Calculated properties

At the DFT-r2SCAN level, AcScPd2Ga2 (P-3m1) shows an Ac 6d PDOS per atom integrated over occupied states of 2.0, an occupied Ac 6d band center relative to the Fermi level of -2.44 eV, an Ac 5f PDOS per atom integrated over occupied states of 0.4, an occupied Ac 5f band center relative to the Fermi level of -2.40 eV, a Sc 3d PDOS per atom integrated over occupied states of 1.8 and an occupied Sc 3d band center relative to the Fermi level of -2.10 eV.

According to r²SCAN+U, Rb3Y2PuO6 (C2/m, no. 12) has a Rb 4p PDOS per atom integrated over occupied states of 5.9, a VBM-referenced center of mass of the occupied Rb 4p partial DOS of -12.55 eV, an Y 4d PDOS per atom integrated over occupied states of 1.2, a VBM-referenced center of mass of the occupied Y 4d partial DOS of -4.08 eV, a Pu 6d PDOS per atom integrated over occupied states of 1.2 and a VBM-referenced center of mass of the occupied Pu 6d partial DOS of -4.17 eV.

At the r²SCAN+rVV10 level, BaUI6 (Cc, no. 9) shows a Ba 5p PDOS per atom integrated over occupied states of 6.0, a VBM-referenced center of mass of the occupied Ba 5p partial DOS of -13.05 eV, a U 6d PDOS per atom integrated over occupied states of 2.4, a U 5f PDOS per atom integrated over occupied states of 2.9, a VBM-referenced center of mass of the occupied U 5f partial DOS of -0.58 eV and an I 5p PDOS per atom integrated over occupied states of 5.3.

At the r²SCAN+U level, FeUO4 (Pca21, no. 29) shows a Fe 3d PDOS per atom integrated over occupied states of 6.1, a VBM-referenced center of mass of the occupied Fe 3d partial DOS of -3.53 eV, a U 6d PDOS per atom integrated over occupied states of 1.6, a VBM-referenced center of mass of the occupied U 6d partial DOS of -5.03 eV, a U 5f PDOS per atom integrated over occupied states of 2.4 and a VBM-referenced center of mass of the occupied U 5f partial DOS of -3.38 eV.

At the r²SCAN+rVV10 level, BiSbP (P-1) shows a Bi 6s PDOS per atom integrated over occupied states of 1.9, an occupied Bi 6s band center relative to the Fermi level of -11.19 eV, a Bi 6p PDOS per atom integrated over occupied states of 3.0, an occupied Bi 6p band center relative to the Fermi level of -3.31 eV, a Sb 5s PDOS per atom integrated over occupied states of 1.8 and an occupied Sb 5s band center relative to the Fermi level of -9.41 eV.

According to DFT-r2SCAN, YbCoGa5 (P4/mmm, no. 123) has a Ga 4s PDOS per atom integrated over occupied states of 1.0, an occupied Ga 4s band center relative to the Fermi level of -6.41 eV, a Ga 4p PDOS per atom integrated over occupied states of 1.9 and an occupied Ga 4p band center relative to the Fermi level of -3.53 eV.

At the r²SCAN+rVV10 level, Rb2AgNbSe4 (Fddd, no. 70) shows a Rb 4p PDOS per atom integrated over occupied states of 6.0, a VBM-referenced center of mass of the occupied Rb 4p partial DOS of -10.57 eV, an Ag 4d PDOS per atom integrated over occupied states of 9.7, a VBM-referenced center of mass of the occupied Ag 4d partial DOS of -3.64 eV, a Nb 4d PDOS per atom integrated over occupied states of 4.0 and a Se 4p PDOS per atom integrated over occupied states of 4.7.

At the DFT-r2SCAN level, Rb4KReO6 (C2/m, no. 12) shows an O 2p PDOS per atom integrated over occupied states of 5.0 and a VBM-referenced center of mass of the occupied O 2p partial DOS of -1.60 eV.

According to r²SCAN+rVV10, BaCe2Si2S8 (Cc, no. 9) has a S 3p PDOS per atom integrated over occupied states of 4.7 and a VBM-referenced center of mass of the occupied S 3p partial DOS of -3.16 eV.

At the DFT-r2SCAN level, Y3Ni2Ga9 (Immm) shows a Ga 4p PDOS per atom integrated over occupied states of 2.2 and an occupied Ga 4p band center relative to the Fermi level of -3.58 eV.

According to r²SCAN+rVV10, Eu2AtBr3 (P63mc, no. 186) has a Eu 5d PDOS per atom integrated over occupied states of 1.2, a Eu 4f PDOS per atom integrated over occupied states of 7.0, a VBM-referenced center of mass of the occupied Eu 4f partial DOS of -0.18 eV, an At 6p PDOS per atom integrated over occupied states of 5.2, a VBM-referenced center of mass of the occupied At 6p partial DOS of -3.32 eV and a Br 4p PDOS per atom integrated over occupied states of 5.4.

According to r²SCAN+U, BaMo2(PO4)3 (R-3c, no. 167) has an O 2p PDOS per atom integrated over occupied states of 5.0 and an occupied O 2p band center relative to the Fermi level of -4.76 eV.

According to r²SCAN+rVV10, Cu2CdGeTeSe3 (Cm) has a Ge 4p PDOS per atom integrated over occupied states of 2.3, a Te 5s PDOS per atom integrated over occupied states of 1.8, a VBM-referenced center of mass of the occupied Te 5s partial DOS of -11.75 eV, a Te 5p PDOS per atom integrated over occupied states of 4.6, a VBM-referenced center of mass of the occupied Te 5p partial DOS of -3.21 eV and a Se 4p PDOS per atom integrated over occupied states of 4.7.

At the r²SCAN+U level, FrBa2Cr2F11 (I4/mmm) shows a Ba 5p PDOS per atom integrated over occupied states of 6.0, a VBM-referenced center of mass of the occupied Ba 5p partial DOS of -10.51 eV, a Cr 3d PDOS per atom integrated over occupied states of 3.9, a VBM-referenced center of mass of the occupied Cr 3d partial DOS of -1.94 eV, a F 2p PDOS per atom integrated over occupied states of 5.7 and a VBM-referenced center of mass of the occupied F 2p partial DOS of -3.40 eV.

According to DFT-r2SCAN, Cu3MnSe2S2 (Cmm2, no. 35) has a S 3p PDOS per atom integrated over occupied states of 4.7 and a VBM-referenced center of mass of the occupied S 3p partial DOS of -4.14 eV.

According to DFT-r2SCAN, PdInGe (F-43m, no. 216) has a Ge 4s PDOS per atom integrated over occupied states of 1.5, an occupied Ge 4s band center relative to the Fermi level of -8.28 eV, a Ge 4p PDOS per atom integrated over occupied states of 2.6 and an occupied Ge 4p band center relative to the Fermi level of -3.31 eV.

At the r²SCAN+rVV10 level, C8H9NO3 (P21) shows a C 2p PDOS per atom integrated over occupied states of 2.6, a VBM-referenced center of mass of the occupied C 2p partial DOS of -5.16 eV, a H 1s PDOS per atom integrated over occupied states of 0.6, a VBM-referenced center of mass of the occupied H 1s partial DOS of -5.90 eV, an O 2p PDOS per atom integrated over occupied states of 4.7 and a VBM-referenced center of mass of the occupied O 2p partial DOS of -3.92 eV.

According to DFT-r2SCAN, ScTi6Sn4 (R-3m) has a Sn 5p PDOS per atom integrated over occupied states of 3.2 and an occupied Sn 5p band center relative to the Fermi level of -2.85 eV.

According to r²SCAN+U, ordered CeI0.5Cl2.5 (Pm, no. 6) has a Ce 5d PDOS per atom integrated over occupied states of 1.5, a Ce 4f PDOS per atom integrated over occupied states of 1.2, a VBM-referenced center of mass of the occupied Ce 4f partial DOS of -0.22 eV, an I 5p PDOS per atom integrated over occupied states of 5.2, a VBM-referenced center of mass of the occupied I 5p partial DOS of -1.35 eV and a Cl 3p PDOS per atom integrated over occupied states of 5.4.

At the r²SCAN+U level, MgNiF5 (C2/c, no. 15) shows a Ni 3d PDOS per atom integrated over occupied states of 7.8, a VBM-referenced center of mass of the occupied Ni 3d partial DOS of -2.93 eV, a F 2p PDOS per atom integrated over occupied states of 5.7 and a VBM-referenced center of mass of the occupied F 2p partial DOS of -2.43 eV.

At the r²SCAN+rVV10 level, C16H26N2O7 (P1, no. 1) shows a N 2p PDOS per atom integrated over occupied states of 3.7 and a VBM-referenced center of mass of the occupied N 2p partial DOS of -5.33 eV.

According to DFT-r2SCAN, ScNiRu (Imma, no. 74) has a Sc 3d PDOS per atom integrated over occupied states of 1.8, an occupied Sc 3d band center relative to the Fermi level of -2.25 eV, a Ni 3d PDOS per atom integrated over occupied states of 8.8, an occupied Ni 3d band center relative to the Fermi level of -2.08 eV, a Ru 4d PDOS per atom integrated over occupied states of 7.4 and an occupied Ru 4d band center relative to the Fermi level of -2.84 eV.

According to DFT-r2SCAN, Co4NiRhIr2 (P4/mmm, no. 123) has an Ir 5d PDOS per atom integrated over occupied states of 8.1 and an occupied Ir 5d band center relative to the Fermi level of -3.32 eV.

According to DFT-r2SCAN, SrMg2Pt3 (P6/mmm, no. 191) has a Pt 5d PDOS per atom integrated over occupied states of 9.4 and an occupied Pt 5d band center relative to the Fermi level of -3.09 eV.

According to DFT-r2SCAN, Sc4SbPTe2 (P2/m, no. 10) has a Sc 3d PDOS per atom integrated over occupied states of 1.9, an occupied Sc 3d band center relative to the Fermi level of -2.77 eV, a Sb 5s PDOS per atom integrated over occupied states of 1.6, an occupied Sb 5s band center relative to the Fermi level of -9.99 eV, a Sb 5p PDOS per atom integrated over occupied states of 4.0 and an occupied Sb 5p band center relative to the Fermi level of -3.05 eV.

At the DFT-r2SCAN level, SnNbF6 (C2/m) shows a Sn 5s PDOS per atom integrated over occupied states of 1.9, a VBM-referenced center of mass of the occupied Sn 5s partial DOS of -5.54 eV, a Sn 5p PDOS per atom integrated over occupied states of 0.6, a VBM-referenced center of mass of the occupied Sn 5p partial DOS of -7.62 eV, a Nb 4d PDOS per atom integrated over occupied states of 2.5 and a VBM-referenced center of mass of the occupied Nb 4d partial DOS of -5.62 eV.

According to DFT-r2SCAN, RhBiP (P21/c) has a P 3p PDOS per atom integrated over occupied states of 3.4 and an occupied P 3p band center relative to the Fermi level of -3.97 eV.

At the DFT-r2SCAN level, Ag2Au4Ga (C2/m) shows an Ag 4d PDOS per atom integrated over occupied states of 9.9, an occupied Ag 4d band center relative to the Fermi level of -4.55 eV, an Au 5d PDOS per atom integrated over occupied states of 9.7, an occupied Au 5d band center relative to the Fermi level of -4.57 eV, a Ga 4s PDOS per atom integrated over occupied states of 1.3 and an occupied Ga 4s band center relative to the Fermi level of -7.07 eV.

According to r²SCAN+U, AgZnNiF6 (C2/c, no. 15) has a F 2p PDOS per atom integrated over occupied states of 5.7 and a VBM-referenced center of mass of the occupied F 2p partial DOS of -3.45 eV.

At the r²SCAN+rVV10 level, Ba4MgRh2Cu (P-6m2, no. 187) shows a Ba 5p PDOS per atom integrated over occupied states of 6.0, an occupied Ba 5p band center relative to the Fermi level of -14.14 eV, a Rh 4d PDOS per atom integrated over occupied states of 9.0, an occupied Rh 4d band center relative to the Fermi level of -1.83 eV, a Cu 3d PDOS per atom integrated over occupied states of 9.8 and an occupied Cu 3d band center relative to the Fermi level of -2.85 eV.

According to r²SCAN+U, Sr2HoCu2GaO7 (Ima2, no. 46) has a Ga 4p PDOS per atom integrated over occupied states of 0.8, a VBM-referenced center of mass of the occupied Ga 4p partial DOS of -3.28 eV, an O 2p PDOS per atom integrated over occupied states of 5.1 and a VBM-referenced center of mass of the occupied O 2p partial DOS of -2.52 eV.

At the r²SCAN+rVV10 level, CaCuBi2 (P4/nmm, no. 129) shows a Cu 3d PDOS per atom integrated over occupied states of 9.8, an occupied Cu 3d band center relative to the Fermi level of -3.05 eV, a Bi 6s PDOS per atom integrated over occupied states of 1.8, an occupied Bi 6s band center relative to the Fermi level of -10.96 eV, a Bi 6p PDOS per atom integrated over occupied states of 3.9 and an occupied Bi 6p band center relative to the Fermi level of -2.57 eV.